DFT results

PET-OMAD-S+D3(BJ) (machine-learned potential) predicts that BeZn2S3 [Imm2, No. 44] has a cell volume per atom of 17 A^3/atom.

DFT (PBEsol) gives V2MoGe2 [P4/mbm] a cell volume per atom of 14 A^3/atom.

DFT (PBEsol) predicts that Ti4AuC2Sb [P-6m2, No. 187] has a cell volume per atom of 14 A^3/atom.

r2SCAN meta-GGA predicts that Mg2Sn2GeO8 [C2/m, No. 12] has a cell volume per atom of 12 A^3/atom.

r2SCAN meta-GGA predicts that La5Y3Bi4As2Te2 [Cm] has a cell volume per atom of 32 A^3/atom.

r2SCAN meta-GGA gives Sc2W2C3 [C2/m, No. 12] a cell volume per atom of 13 A^3/atom.

r2SCAN meta-GGA gives Ti2Mn8AlGa [P-4m2] a cell volume per atom of 12 A^3/atom.

SevenNet-l3i5 (machine-learned potential) predicts that Sc2AlSi2 [P4/mbm] has a cell volume per atom of 17 A^3/atom.

DFT (PBEsol) gives CoIrAl6 [Cm] a cell volume per atom of 15 A^3/atom.

r2SCAN+D3(BJ) predicts that Zr3VS8 [R-3m, No. 166] has a cell volume per atom of 22 A^3/atom.

r2SCAN meta-GGA gives PtPd5GeSi2 [Amm2, No. 38] a cell volume per atom of 15 A^3/atom.

r2SCAN+D3(BJ) gives Tl3Ga3Se4Te2 [Cm, No. 8] a cell volume per atom of 30 A^3/atom.

DFT (PBEsol) predicts that RhPt4 [I4/m, No. 87] has a cell volume per atom of 15 A^3/atom.

r2SCAN meta-GGA gives SnGe3 [Pmm2] a cell volume per atom of 26 A^3/atom.

PET-OMat-S (machine-learned potential) gives CrCo4 [I4/m, No. 87] a cell volume per atom of 11 A^3/atom.

WC predicts that Pb3ZnSSe3 [Amm2, No. 38] has a cell volume per atom of 27 A^3/atom.

HSE06 hybrid DFT predicts that Sn3GeRuP4 [P1] has a cell volume per atom of 21 A^3/atom.

PET-MAD-S 1.6 (machine-learned potential) predicts that Au5ZnSb [P4/mmm, No. 123] has a cell volume per atom of 19 A^3/atom.

MACE-MPA-0 (machine-learned potential) predicts that Ti4WCo3 [P4/mmm] has a cell volume per atom of 14 A^3/atom.

PET-MAD-S 1.6+D3(BJ) (machine-learned potential) gives HfSe [I41md] a cell volume per atom of 19 A^3/atom.

PET-OMAD-S+D3(BJ) (machine-learned potential) predicts that K2In2IBr5 [P1] (remark: doubtful: it relaxed to a cell whose proportions differ from the given one's by over 8%) has a cell volume per atom of 34 A^3/atom.

r2SCAN meta-GGA gives Li3MgO [R-3m, No. 166] a cell volume per atom of 14 A^3/atom.

PET-OMat-S (machine-learned potential) predicts that LaY3Co2In2 [Cm, No. 8] has a cell volume per atom of 25 A^3/atom.

r2SCAN meta-GGA predicts that Ag2TeS2Se [Cmc21, No. 36] has a cell volume per atom of 27 A^3/atom.

r2SCAN+D3(BJ) gives HfSbSe4 [C2/m] a cell volume per atom of 26 A^3/atom.

PET-MAD-S 1.6 (machine-learned potential) predicts that Nb2PdSi2 [P4/mbm, No. 127] has a cell volume per atom of 15 A^3/atom.

DFT (PBEsol) predicts that SrAgVTe3 [P21/m, No. 11] has a cell volume per atom of 26 A^3/atom.

DFT (PBEsol) predicts that Rb2TiBr4I2 [C2/m, No. 12] has a cell volume per atom of 34 A^3/atom.

r2SCAN+rVV10 predicts that HfTiNbTe6 [Cm, No. 8] has a cell volume per atom of 29 A^3/atom.

DFT (PBEsol) gives Ca6GaAl [I4/mmm] a cell volume per atom of 32 A^3/atom.

r2SCAN meta-GGA predicts that CdZn4O5 [I-4, No. 82] has a cell volume per atom of 13 A^3/atom.

vdW-DF3-opt1 predicts that Ta3AgAu [I4mm, No. 107] has a cell volume per atom of 17 A^3/atom.